{"compound": "TiSi₂", "space_group": "Cmcm, no. 63", "system": "unsupported nanowire of diameter 1.04 nm with its axis along [100], made, 21 atoms/cell, cell formula Ti₇Si₁₄", "method": "r²SCAN", "remark": "not checked against measurements", "E − E_bulk per atom at 0 K [eV/atom]": 0.643, "surface excess energy based on nominal area at 0 K [J/m2]": 1.88}
{"compound": "wurtzite-type AlN with zinc substituted on 8.33% and hafnium on 8.33% of the cation sites", "system": "biaxially strained (-1%) (0001) film, single Al₄₀Zn₄Hf₄N₄₈ SQS, coherent polarization reversal through the layered hexagonal phase", "method": "LDA", "remark": "not checked against measurements", "ferroelectric switching barrier [meV per formula unit]": 404.9, "total energy change on polarization reversal with the dopant configuration frozen [meV per formula unit]": 2.7, "spontaneous polarization Ps (half the switched charge along c) [μC/cm2]": 132.2}
{"compound": "the reaction H2* → 2 H* on Ru(0001) precovered with 6.9 Cl per nm²", "system": "1.02 nm² cell", "method": "rev-vdW-DF2", "remark": "not checked against measurements", "ΔE of reaction with adsorbates at infinite separation [eV]": -0.53}
{"compound": "Si–H bond cleavage in Si(OH)₃-H by NH₂O⁻ in aqueous solution", "system": "3 added explicit waters, c(etchant) = 1 mol/L, associative path instead of the lowest path located", "method": "LC-ωPBE-D3(BJ)/SMD//B3LYP-D4", "remark": "this method missed its lab check", "ΔG‡(25 °C, largest rise from reactants or any earlier minimum) [kJ/mol]": 73.5}
{"compound": "amorphous Ga-Zn oxide (Ga:Zn = 5:1)", "system": "O atom (of a hydroxyl; neighbours Ga at 1.91 Å (which has 5 O), Ga at 1.91 Å (6 O); H at 0.971 Å; 0.97 Å from the defect) at interstitial H (charge +1; as a hydroxyl; nearest metals Ga at 2.3 Å, Ga at 2.4 Å, Ga at 2.7 Å, Ga at 2.9 Å and Ga at 3.1 Å), 1 eV broadening, energy scale calibrated to ZnO's measured peak", "method": "LAK with a full core hole on r²SCAN geometries", "remark": "not checked against measurements; a learned potential made the glass", "σ_peak (O K-edge absorption, 1st of 2 peaks) [Mb]": 1.76, "O K-edge XAS intensity at the top of peak 2 of 2 (as a cross section) [Mb]": 0.99}
{"compound": "otherwise H-saturated Ge(001)(2×1)", "system": "reaction SiH3CH3(g) → SiH2CH3* + H* (dissociative adsorption; SiH2CH3 goes to the Ge atom and H to the Sn atom) at the two atoms of one dimer (bare Ge and bare Sn), 2.56 nm² slab cell", "method": "transition-state theory on RPBE//r²SCAN+rVV10", "remark": "r2SCAN+rVV10 missed its lab check on barriers", "log10 r (r in s⁻¹ per free site), from the gas phase at 1 Torr and 300 °C": -8.0, "log10 r (r in s⁻¹ per free site), from the gas phase at 1 Torr and 400 °C": -6.5, "log10 r (r in s⁻¹ per free site), from the gas phase at 1 Torr and 500 °C": -5.3}
{"compound": "bare β-Si₃N₄ (0001) surface", "system": "surface N atom (bonded to H and 2 Si; 0.3 Å below the adsorbate-free surface's top heavy atom) beside reacted dicobalt hexacarbonyl tert-butylacetylene (split into C12H9Co2O6 (on N and Si) and H (on N)), areal coverage of 0.67 per square nanometer", "method": "HSE06 ΔSCF on r²SCAN+rVV10 geometries", "remark": "its lab check passed, but had no case like this; the surface is metastable, as it has a lower form; other products may be lower", "EB(N 1s) (adsorbate-free surface E_vac = 0, calibrated to one experimental line) [eV]": 404.31, "XPS chemical shift of N 1s from the substrate component [eV]": 1.65}
{"compound": "BN", "space_group": "P6₃/mmc, no. 194", "system": "layered hexagonal, shear on the (10-10) plane toward [-12-10], all other stress components held at zero", "method": "r²SCAN+rVV10", "remark": "past the first instability in r2SCAN+rVV10", "τ_true(γ = 24.5%) [GPa]": 78.2, "τ_true(γ = 28%) [GPa]": 85.7, "τ_true(γ = 31.5%) [GPa]": 91.0, "τ_true(γ = 35%) [GPa]": 94.4, "τ_true(γ = 38.5%) [GPa]": 95.6, "τ_true(γ = 42%) [GPa]": 94.1}
{"compound": "amorphous 3:2:1 indium-gallium-zinc oxide", "system": "O atom (neighbours Ga at 1.82 Å (which has 4 O), Ga at 1.88 Å (5 O), In at 2.10 Å (5 O); 3.81 Å from the defect) at an O vacancy holding one H (charge -1; as H on metal; the missing O was bonded to 2 In, 1 Ga and 1 Zn; nearest metals Zn at 1.8 Å, Ga at 2.0 Å, In at 2.2 Å, In at 2.6 Å and In at 3.3 Å)", "method": "r²SCAN", "remark": "not checked against measurements; a learned potential made the glass; it may ionize in a larger cell; metals trap two of the electrons, and in HSE06 such forms are almost never as stable as charge +1; includes a lasting rearrangement of the glass; without the cell's charged background, about 0.2 eV higher per unit of positive charge; with the core hole its sign may differ", "ΔEB(O 1s, initial state) with respect to the pristine-film O average [eV]": 0.06, "initial-state ΔBE(O 1s) vs. the same atom without the defect [eV]": -0.54}
{"compound": "fluorinated monoclinic HfO₂(001) surface with 7.6 bridging F atoms per nm²", "system": "N atom (bonded to N) of intact adsorbed N2O, areal coverage of 0.95 per square nanometer", "method": "r²SCAN ΔSCF on r²SCAN+rVV10 geometries", "remark": "not checked against measurements; one of several forms of this termination; the surface is metastable, as it has a lower form", "nitrogen 1s binding energy shift excluding final-state relaxation (measured from N bonded to one neighbouring N in N₂O vapour) [eV]": 1.35}
{"compound": "fluorine incorporated in place of oxygen in a low-density amorphous InGaZnO₄ network (mass density 4.75 g/cm³)", "system": "O site with initial bond lengths O–Ga = 1.84 and 2.02 Å, O–In = 2.25 Å, O–Zn = 2.35 Å", "method": "HSE06", "remark": "a learned potential made the glass; not checked against measurements; one site in one model", "Fermi level, counted upwards from the conduction band minimum, at which the ion takes two electrons and parts into a neutral O vacancy and a distant ion (charge +1) [eV]": 0.46}
{"compound": "substrate-free HfO₂ film 6 cation layers thick, cut parallel to the (101) plane of the tetragonal P42/nmc crystal", "system": "subsurface-doped with 1 Si for Hf per 89 Å² cell (second cation layer), 1×2, clean, cell for indices 3.6 × 3.6 × 5.2 Å", "method": "r²SCAN+rVV10", "remark": "not checked against measurements", "mean change on doping in the bond vectors of cation layer 1, counted from the face near the dopants [Å]": 0.34, "mean change on doping in the bond vectors of cation layer 2, counted from the face near the dopants [Å]": 0.25, "mean change on doping in the bond vectors of cation layer 3, counted from the face near the dopants [Å]": 0.14, "mean change on doping in the bond vectors of cation layer 4, counted from the face near the dopants [Å]": 0.06, "mean change on doping in the bond vectors of cation layer 5, counted from the face near the dopants [Å]": 0.03, "mean change on doping in the bond vectors of cation layer 6, counted from the face near the dopants [Å]": 0.03}
{"compound": "rhombohedral LaAlO3", "space_group": "R-3c", "system": "N on O's site next to a vacancy of Al, charge +1, C1 symmetry, local vibrational mode: the highest of 2, mainly a stretch of O-N", "method": "r²SCAN", "remark": "its lab check passed, but had no case like this", "harmonic vibrational frequency [cm-1]": 1102, "harmonic LVM frequency (defect nitrogen as ¹⁵N instead of ¹⁴N) [cm-1]": 1081, "harmonic vibrational frequency with ¹⁸O substituted for ¹⁶O at an O site 1.34 Å from the defect N atom [cm-1]": 1081}
{"compound": "surface step SiH₃CH₃* → CH₃* + SiH₃* on Si-terminated tetragonal WSi₂(112) with a preadsorbed Cl coverage of 8.0 nm⁻²", "system": "simulation cell of 1.24 nm² in the surface plane", "method": "harmonic transition-state theory on RPBE//rev-vdW-DF2", "remark": "the surface itself rearranges; the layer rearranges into a lower form than its reference; the layer has a lower arrangement that the search missed; counts from the reactant's rearranged layer; the top may be too high, as its layer is in a higher form than the reactant's; may include a further rebuilding of the surface; only an estimate, as no saddle converged; the reactant is unbound in this method, so this means little", "lg(k_fwd/s⁻¹) at 200 °C": -35.0, "lg(k_fwd/s⁻¹) at 300 °C": -27.1, "lg(k_fwd/s⁻¹) at 400 °C": -21.6}
{"compound": "Si–Si cleavage step in silicon wet etching by aqueous HF with H₃O⁺ (cluster model SiHF₂-SiH₃)", "system": "microsolvated by 3 additional H2O, c(preassociated etchant) = 1 mol/L, associative path", "method": "DLPNO-CCSD(T)/CBS//B3LYP-D4 plus ωB97M-V/SMD solvation", "remark": "this method missed its lab check; the change with temperature is unreliable", "log10 of the per-bond transition state theory rate in s⁻¹ at 80 °C with 1 M preformed etchant complex": -6.2}
{"compound": "α-cristobalite SiO₂(101) surface with 4.9 single silanol groups/nm²", "system": "reaction O-WCl5* + NH3 → O-WCl4(NH2)* + HCl (co-reactant's ligand exchange; following O-H* + WCl6 → O-WCl5* + HCl; the grafted W is bonded to one O of the surface), periodic cell with a 1.63 nm² cross section", "method": "RPBE//r²SCAN+rVV10", "remark": "not checked against measurements", "initial-state adsorption energy ΔE_ads (negative if energetically favourable) [eV]": -0.37, "E(separated products) − E(separated reactants) [eV]": -0.05, "energy of reaction with all products still adsorbed, relative to the isolated reactants [eV]": 0.08, "energy cost of releasing the product molecule from the surface into the gas phase [eV]": -0.12}